| compound | symmetry | functional | reflectance (450 nm) [%] | reflectance (550 nm) [%] | reflectance (633 nm) [%] | reflectance (650 nm) [%] |
|---|---|---|---|---|---|---|
| HfPd5 | Cmmm | DFT-r2SCAN | 59 | 56 | 51 | 51 |
| Pt8TiZn2 | C2/m | DFT-r2SCAN | 64 | 63 | 63 | 63 |
| PdPtZnZr | I-4m2 | DFT-r2SCAN | 50 | 52 | 52 | 52 |
| NiRh2Se2 | Ibam | DFT-r2SCAN | 59 | 59 | 60 | 60 |
| La2Au3Ge | Pmm2 | DFT-r2SCAN | 42 | 46 | 50 | 52 |
| LaNi2Sn2 | P21/m | DFT-r2SCAN | 40 | 43 | 46 | 46 |
| PbSn2Po3 | Immm | r2SCAN+rVV10 | 82 | 79 | 79 | 79 |
| Al8Ba3Mg3 | Immm | DFT-r2SCAN | 63 | 59 | 60 | 59 |
| Mg2Pd5Pt | Pbam | DFT-r2SCAN | 59 | 60 | 59 | 60 |
| MnPtRuV | Pmmm | DFT-r2SCAN | 66 | 60 | 59 | 59 |
| Cu5Ni5Y2 | Pmmm | DFT-r2SCAN | 58 | 60 | 66 | 66 |
| Pd4Sc2SnZn | R-3m | DFT-r2SCAN | 36 | 32 | 54 | 58 |
| damiaoite (In2Pt) | - | DFT-r2SCAN | 35 | 63 | 80 | 82 |
| Sb2Sc3Te | Immm | r2SCAN+rVV10 | 41 | 38 | 37 | 36 |
| BeCu2GeSe4 | I-42m | DFT-r2SCAN | 25 | 27 | 26 | 26 |
| BiCCaLa2 | P4/mmm | r2SCAN+rVV10 | 37 | 34 | 31 | 30 |